DFT results

At the rVV10 level, Zr2TiTe6 (R-3, No. 148) shows a density of states N(E) averaged over approximately E_F ± 0.4 eV of 0.485 states/eV per atom and a highest zone-center phonon frequency of the computed cell of 217.8 cm⁻¹.
At the r²SCAN+D3(BJ) level, Sc2SeTe (C2/m, No. 12) shows a density of states N(E) averaged over approximately E_F ± 0.4 eV of 0.559 states/eV per atom.
At the DFT (PBEsol) level, V2Ag3Au5 (Amm2, No. 38) (remark: doubtful: the cells may be in different spin or electronic states, so their differences needn't come from the stated change) shows a density of states N(E) averaged over approximately E_F ± 0.4 eV of 0.672 states/eV per atom and a highest zone-center phonon frequency of the computed cell of 239.0 cm⁻¹.
According to r2SCAN meta-GGA, Cu3Al2NiO6 (C2/m, No. 12) has a density of states N(E) averaged over approximately E_F ± 0.4 eV of 0.304 states/eV per atom, a spin polarization around the Fermi energy of 73.37 %, a highest zone-center phonon frequency of the computed cell of 745.2 cm⁻¹, a largest local spin magnetic moment μ_spin of 1.362 Bohr magnetons and a CuNiO2–CuAlO2 mixing energy (R-3m endmembers as reference) of -4.372 meV/atom.
At the r²SCAN+SOC level, Hf2Pd3Ag (P4mm, No. 99) shows a density of states N(E) averaged over approximately E_F ± 0.4 eV of 0.379 states/eV per atom.
At the DFT (PBEsol) level, Sc6In4GaSn (I4/mmm) shows a density of states N(E) averaged over approximately E_F ± 0.4 eV of 0.910 states/eV per atom, a G_Hill of 40.51 GPa, a polycrystalline Young's modulus (Hill) of 103.0 GPa, a highest zone-center phonon frequency of the computed cell of 254.6 cm⁻¹, a Sc3In2Ga–Sc3In2Sn mixing energy (P4/mmm endmembers as reference) of 0.113 meV/atom and a Hill-averaged Poisson ratio of 0.271.
According to HSE06 hybrid DFT, Ag4CuAu3P4 (I-42m) has a density of states N(E) averaged over approximately E_F ± 0.4 eV of 0.296 states/eV per atom.
At the DFT-LDA level, CoTi (P4/mmm) (on the lattice of CoMn) (remark: doubtful) shows a density of states N(E) averaged over approximately E_F ± 0.4 eV of 1.576 states/eV per atom and a spin polarization around the Fermi energy of -3.98 %.